{"compound": "rhombohedral Na2MgSnCl6", "space_group": "R3, no. 146", "method": "PET-OMat-S (machine-learned potential)", "bulk modulus [GPa]": 28}